Within DFT (r2SCAN), F on O's site in amorphous InGaZnO4 of low density (5.53 g/cm³) (charge -1, as a fluoride ion, with two electrons trapped near it, with F bonded to Ga at 1.92 Å, In at 2.20 Å, In at 2.39 Å) (remark: a learned potential made the glass) is found to have a highest harmonic LVM wavenumber of the defect in a rigid host of 425 1/cm and a net charge on that F (Bader partitioning) of -0.80 e.